DFT results

(100) YbMn₂Ge₂ surface (I4/mmm), film 3.9 angstroms in thickness; PET-OMat-S (machine-learned potential); surface energy: 1.54 J/m²
(100) NiSn₄ surface (P4/nbm), film 6.3 angstroms in thickness; HSE03 (remark: doubtful: it includes the strain energy of another functional's geometry); surface energy: 0.33 J/m²
(010) Sc₃FeC₄ surface (Immm), film 8.6 angstroms in thickness; PET-OMat-S (machine-learned potential); surface energy: 2.09 J/m²
(11-20) In₄P₃As surface (P3m1), film 4.2 angstroms in thickness; DFT-HSE06; surface energy: 0.47 J/m²
(11-20) MgSn₄Te₅ surface (R-3m), film 6.6 angstroms in thickness; DFT-PBEsol; surface energy: 0.47 J/m²
(010) Ag₂CuAl₂ surface (Imm2), film 7.5 angstroms in thickness; DFT (LDA) (remark: doubtful: it includes the strain energy of another functional's geometry); surface energy: 1.42 J/m²
(010) InAl₄PAs₄ surface (Cm), film 4.0 angstroms in thickness; DFT-HSE06; surface energy: 0.62 J/m²
(010) WAlO₄ surface (P2₁/c), film 9.0 angstroms in thickness; TM (remark: doubtful: it includes the strain energy of another functional's geometry); surface energy: 1.26 J/m²
(110) Mg₃Zn₂Sn surface (P4/mmm), film 4.7 angstroms in thickness; DFT (LDA) (remark: doubtful: it includes the strain energy of another functional's geometry); surface energy: 0.67 J/m²
(10-10) Ti₅V₇ surface (P-3m1), film 4.3 angstroms in thickness; MEAM (force field); surface energy: 2.72 J/m²
(001) V₈Mo₄Cr surface (C2/m), film 9.1 angstroms in thickness; HSE03 (remark: doubtful: it includes the strain energy of another functional's geometry); surface energy: 3.17 J/m²
(110) LaGa₄Al surface (Cmcm), film 4.3 angstroms in thickness; DFT (LDA) (remark: doubtful: it includes the strain energy of another functional's geometry); surface energy: 0.93 J/m²
(101) Ba₂Ag₆As₅ surface (I4/mmm), film 8.9 angstroms in thickness; DFT-r2SCAN; surface energy: 0.65 J/m²
Pd8Ga2Ge (Immm), (010) surface, 10.5 Å film; DFT-r2SCAN; surface energy: 1.40 J/m²
(100) Ca₂Pd₆Sb surface (C2/m), film 9.5 angstroms in thickness; DFT-r2SCAN; surface energy: 1.17 J/m²
(100) Fr₂MoOCl₅ surface (I4mm), film 14.5 angstroms in thickness; DFT-PBEsol; surface energy: 0.09 J/m²
(11-20) InGaAs₂ surface (R-3m), film 9.6 angstroms in thickness; SG4 (remark: doubtful: it includes the strain energy of another functional's geometry); surface energy: 0.54 J/m²
(100) In₃Ga₂Sn₂ surface (C2/m), film 10.2 angstroms in thickness; DFT-r2SCAN; surface energy: 0.45 J/m²
(11-20) CsZnAs surface (P-6m2), film 8.4 angstroms in thickness; DFT-PBEsol; surface energy: 0.35 J/m²
(11-20) Y₂NiZnO₆ surface (R-3), film 10.9 angstroms in thickness; r2SCAN+rVV10; surface energy: 1.57 J/m²
(100) Ti₂NiAs surface (P2₁/m), film 9.3 angstroms in thickness; SCAN+rVV10 (remark: doubtful: it includes the strain energy of another functional's geometry); surface energy: 2.02 J/m²
(100) InGaSSe surface (Pmn2₁), film 7.7 angstroms in thickness; DFT (LDA); surface energy: 0.56 J/m²
(100) Rh₃Ni surface (I4/mmm), film 7.4 angstroms in thickness; DFT-PBEsol; surface energy: 2.78 J/m²
(010) Y₂NiGe surface (P2₁/m), film 6.1 angstroms in thickness; DFT-r2SCAN; surface energy: 1.41 J/m²